At the DFT (PBEsol) level, In₃Au₂CuNi₃Pd₃ (No. 2) shows a Hill shear modulus of 61.61 GPa, an isotropic Young's modulus in the Voigt–Reuss–Hill (VRH) scheme of 164.6 GPa, a highest zone-center phonon frequency of the computed cell of 222.3 1/cm, an enthalpy of mixing ΔH_mix from the Pmmm end members PdNiAuIn and PdNiCuIn of 7.880 meV per atom, a ν_H of 0.336 and a v_L (polycrystal) of 4.536 km/s.

According to r2SCAN+SOC, RhW (No. 51) (ε_biax = +2.4% in the (010) plane, all other strains zero) has an electronic density of states near the Fermi level (within about 0.2 eV) of 0.758 states/eV per atom, a mean magnitude of the group velocity on the Fermi surface of 4.884 10⁵ m/s, an energy relative to the unstrained structure of 37.67 meV per atom and a half-trace of the in-plane stress tensor (compression negative) of 16.10 GPa.

According to PBEsol+DMFT, Fe4HfSi3 (P4/mmm) (-3% biaxial strain in the (001) plane) has a calculated VBM–CBM gap of 0.00 eV.

According to DFT (PBEsol), CsMgBeF5 (P1) has a formation energy per atom of -3.21 eV per atom.

At the mBEEF level, AlGa₃PSb₃ (No. 8) (remark: doubtful: it includes the strain energy of another functional's geometry) shows a formation energy per atom of -0.25 eV per atom.

At the r2SCAN+rVV10 level, GaCuRh₂ (No. 225) (at the lattice parameters of Rh₂CuSn) shows an electronic density of states near the Fermi level (within about 0.2 eV) of 1.013 states/eV per atom, a mean magnitude of the group velocity on the Fermi surface of 3.507 10⁵ m/s, an orientationally averaged unscreened plasma frequency of 5.778 eV and a (ρλ)_avg over directions of 7.860 10⁻¹⁶ Ω m².

According to HSE06 hybrid DFT, Sn₃SrO₄ (No. 190) has a mean atomic volume of 18.2 Å^3/atom.

At the r2SCAN+SOC level, Sn₂Co (No. 140) (uniaxial [100] strain of +2.4%) shows an electronic density of states near the Fermi level (within about 0.2 eV) of 0.443 states/eV per atom, an energy relative to the unstrained structure of 6.145 meV per atom and a longitudinal stress in uniaxial tension (+) or compression (−) of 4.533 GPa.

At the r2SCAN meta-GGA level, Zn₄Se₃Te (No. 8) shows a mean interatomic distance between selenium and its 4 nearest neighbouring atoms of 2.477 Å.

According to DFT (PBEsol), Al₃InP₂As₂ (No. 160) (-1% (0001) biaxial strain) has a static dielectric constant κ of 11.7.

At the r2SCAN meta-GGA level, Ga₅P₂As₃ (No. 119) shows an a-axis lattice constant of 3.946 Å, a unit-cell parameter c of 27.89 Å, a crystal density of 4.859 g/cm^3 and an avg. NN distance r_NN of 2.410 Å.

According to DFT (PBEsol), Hf3B4 (Immm) (remark: without LO-TO splitting) has a highest optical phonon frequency at Γ of 743 1/cm.